Compound  Symmetry  System  Theory  Remark  Defect formation enthalpy ΔH<sub>f</sub> [eV]
Sc3InN4  I4/mmm  neutral In vacancy, 32-atom cell, from the pure elements  MACE-MPA-0+D3(BJ) (machine-learned potential)  -  4.22
GaAlSb<sub>2</sub>  No. 8  V<sub>Ga</sub><sup>0</sup> center, under -1% of biaxial strain in the (11-20) plane, 32-atom cell, from the pure elements  LDA  doubtful: it includes the strain energy of another functional's geometry  2.33
Al<sub>2</sub>NP  No. 156  N<sub>P</sub><sup>0</sup> center, 36-atom cell, from the pure elements  GGA-PBEsol  -  -2.11
WSSe  No. 187  W<sub>S</sub><sup>0</sup> center, 24-atom cell, from the pure elements  rev-vdW-DF2  -  6.42